Crystal, Symmetry, Theory, Remark, Result
MgCuP, No. 129, PET-OMAD-S (machine-learned potential), -, second-order elastic constant C44 63.98 GPa; νH 0.269; longitudinal wave velocity of the polycrystalline aggregate 6.011 km s⁻¹; transverse acoustic velocity vT in polycrystalline form 3.378 km s⁻¹; θD from the mean sound velocity 456.3 K
HfCo2Ag, P4/mmm, PET-OMat-S (machine-learned potential), -, second-order elastic constant C44 104.4 GPa; νH 0.291; longitudinal wave velocity of the polycrystalline aggregate 4.726 km s⁻¹; transverse acoustic velocity vT in polycrystalline form 2.564 km s⁻¹; θD from the mean sound velocity 350.5 K
KLiCdS2, No. 156, PET-MAD-S 1.6 (machine-learned potential), -, second-order elastic constant C44 21.91 GPa; νH 0.265; longitudinal wave velocity of the polycrystalline aggregate 4.497 km s⁻¹; transverse acoustic velocity vT in polycrystalline form 2.544 km s⁻¹; θD from the mean sound velocity 295.1 K
In2Al4P3Sb3, No. 156, PET-OMAD-S (machine-learned potential), -, second-order elastic constant C44 24.40 GPa; νH 0.292; empirically predicted hardness HV 4.264 GPa; longitudinal wave velocity of the polycrystalline aggregate 4.787 km s⁻¹; transverse acoustic velocity vT in polycrystalline form 2.593 km s⁻¹; θD from the mean sound velocity 290.0 K
TlHBr2, No. 140, MACE-MPA-0 (machine-learned potential), -, second-order elastic constant C44 4.96 GPa; νH 0.326; longitudinal wave velocity of the polycrystalline aggregate 2.171 km s⁻¹; transverse acoustic velocity vT in polycrystalline form 1.104 km s⁻¹; θD from the mean sound velocity 118.0 K
Mg3ZnSi2O8, No. 164, PET-OMat-S+D3(BJ) (machine-learned potential), -, second-order elastic constant C44 73.16 GPa; νH 0.315; longitudinal wave velocity of the polycrystalline aggregate 7.371 km s⁻¹; transverse acoustic velocity vT in polycrystalline form 3.833 km s⁻¹; θD from the mean sound velocity 582.6 K
L12 TiNi3, -, BEEF-vdW, -, second-order elastic constant C44 112.9 GPa; νH 0.286; longitudinal wave velocity of the polycrystalline aggregate 6.244 km s⁻¹; transverse acoustic velocity vT in polycrystalline form 3.421 km s⁻¹; θD from the mean sound velocity 497.5 K
ScY2AlN4, No. 82, MACE-MPA-0 (machine-learned potential), -, second-order elastic constant C44 54.70 GPa; νH 0.389; longitudinal wave velocity of the polycrystalline aggregate 6.178 km s⁻¹; transverse acoustic velocity vT in polycrystalline form 2.633 km s⁻¹; θD from the mean sound velocity 356.8 K
Hg2GeSiAs4, No. 121, PET-MAD-S 1.6 (machine-learned potential), -, second-order elastic constant C44 41.56 GPa; νH 0.310; longitudinal wave velocity of the polycrystalline aggregate 3.932 km s⁻¹; transverse acoustic velocity vT in polycrystalline form 2.062 km s⁻¹; θD from the mean sound velocity 235.1 K
LuScO2S, No. 99, PET-OMat-S (machine-learned potential), -, second-order elastic constant C44 9.90 GPa; νH 0.357
WPd6Zn, No. 123, MACE-MPA-0 (machine-learned potential), -, second-order elastic constant C44 102.9 GPa; νH 0.305; longitudinal wave velocity of the polycrystalline aggregate 4.898 km s⁻¹; transverse acoustic velocity vT in polycrystalline form 2.592 km s⁻¹; θD from the mean sound velocity 348.8 K
TaSi5C6, No. 156, PET-OMat-S (machine-learned potential), doubtful: the cell is unstable against strain in DFT, second-order elastic constant C44 85.26 GPa; νH 0.236; longitudinal wave velocity of the polycrystalline aggregate 8.751 km s⁻¹; transverse acoustic velocity vT in polycrystalline form 5.145 km s⁻¹; θD from the mean sound velocity 760.7 K
Y3Sc3AuSi2, P-62m, PET-MAD-S 1.6 (machine-learned potential), -, second-order elastic constant C44 53.91 GPa; νH 0.306; longitudinal wave velocity of the polycrystalline aggregate 4.893 km s⁻¹; transverse acoustic velocity vT in polycrystalline form 2.586 km s⁻¹; θD from the mean sound velocity 302.1 K
Ag2InAlO4, No. 164, MACE-MPA-0+D3(BJ) (machine-learned potential), -, second-order elastic constant C44 20.69 GPa; νH 0.344
In4GaAsP4, No. 160, PET-OMat-S (machine-learned potential), -, second-order elastic constant C44 28.05 GPa; νH 0.271; empirically predicted hardness HV 4.735 GPa; longitudinal wave velocity of the polycrystalline aggregate 4.626 km s⁻¹; transverse acoustic velocity vT in polycrystalline form 2.594 km s⁻¹; θD from the mean sound velocity 290.4 K
Mo2SiP, No. 99, PET-OMat-S (machine-learned potential), -, second-order elastic constant C44 146.2 GPa; νH 0.222; longitudinal wave velocity of the polycrystalline aggregate 7.381 km s⁻¹; transverse acoustic velocity vT in polycrystalline form 4.411 km s⁻¹; θD from the mean sound velocity 603.5 K
CaMg2P2O8, No. 147, PET-MAD-S 1.6 (machine-learned potential), -, second-order elastic constant C44 27.33 GPa; νH 0.337; longitudinal wave velocity of the polycrystalline aggregate 6.992 km s⁻¹; transverse acoustic velocity vT in polycrystalline form 3.467 km s⁻¹; θD from the mean sound velocity 487.8 K
In5AlN3As3, No. 156, PET-OMat-S (machine-learned potential), -, second-order elastic constant C44 23.47 GPa; νH 0.329; empirically predicted hardness HV 4.174 GPa; longitudinal wave velocity of the polycrystalline aggregate 4.381 km s⁻¹; transverse acoustic velocity vT in polycrystalline form 2.214 km s⁻¹; θD from the mean sound velocity 266.6 K
Ba3MgN2O, No. 123, DFT-PBEsol, -, second-order elastic constant C44 19.91 GPa; νH 0.311; longitudinal wave velocity of the polycrystalline aggregate 4.301 km s⁻¹; transverse acoustic velocity vT in polycrystalline form 2.253 km s⁻¹; θD from the mean sound velocity 266.5 K
HgZn3STe3, No. 160, Stillinger-Weber (force field), -, second-order elastic constant C44 20.37 GPa; νH 0.345; longitudinal wave velocity of the polycrystalline aggregate 3.864 km s⁻¹; transverse acoustic velocity vT in polycrystalline form 1.881 km s⁻¹; θD from the mean sound velocity 209.4 K
La2PtAu, P4/mmm, DFT-HSE06, -, second-order elastic constant C44 12.10 GPa; νH 0.391; longitudinal wave velocity of the polycrystalline aggregate 3.086 km s⁻¹; transverse acoustic velocity vT in polycrystalline form 1.305 km s⁻¹; θD from the mean sound velocity 148.8 K
KNaLi2Te2, No. 99, PET-MAD-S 1.6 (machine-learned potential), -, second-order elastic constant C44 10.64 GPa; νH 0.269; longitudinal wave velocity of the polycrystalline aggregate 3.480 km s⁻¹; transverse acoustic velocity vT in polycrystalline form 1.957 km s⁻¹; θD from the mean sound velocity 214.6 K
Y2SiSe, No. 166, PET-OMAD-S (machine-learned potential), -, second-order elastic constant C44 64.06 GPa; νH 0.234; longitudinal wave velocity of the polycrystalline aggregate 5.048 km s⁻¹; transverse acoustic velocity vT in polycrystalline form 2.976 km s⁻¹; θD from the mean sound velocity 341.2 K
W5MoN6, No. 189, PET-OMat-S (machine-learned potential), -, second-order elastic constant C44 90.66 GPa; νH 0.334; longitudinal wave velocity of the polycrystalline aggregate 6.036 km s⁻¹; transverse acoustic velocity vT in polycrystalline form 3.015 km s⁻¹; θD from the mean sound velocity 462.5 K